First-principles data

| crystal | symmetry | case | theory | remark | result |
|---|---|---|---|---|---|
| φ-AgIn₂ | I4/mcm | Hf atom occupying an In lattice site, 1 out of 16 | HSE06 | doubtful: it includes the strain energy of another functional's geometry | substitutional energy 0.61 eV |
| Rh₇In | Fm-3m | Ag atom occupying an In lattice site, 1 out of 4 | PBEsol | - | DOS within ~0.4 eV of E_F 1.160 states/eV per atom |
| (101) La₂Zr₂O₅Te₂ surface | I4/mmm | 8.1 Å thick layer | PBEsol | - | theoretical min. direct gap 1.353 eV |
| (110) YInBi₂ surface | P4/mmm | 5.9 Å thick layer | WC | - | DOS within ~0.2 eV of E_F 0.590 states/eV per atom |
| Nb3MoCo2Cu2 | P4mm | - | r²SCAN | - | DOS within ~0.4 eV of E_F 0.920 states/eV per atom |
| Nb6Mo | C2/m | (100) surface, 15.3 Å film | PBEsol | - | work function 3.99 eV |
| Ca4Ru4BC3 | I4mm | - | HISS | - | theoretical band gap 0.00 eV |
| TiCo2Al2 | I4/mmm | - | HSE06 | - | DOS within ~0.4 eV of E_F 0.470 states/eV per atom; spin polarization ratio near the Fermi energy -15.39 %; maximum spin magnetic moment on a single atom 1.815 μB |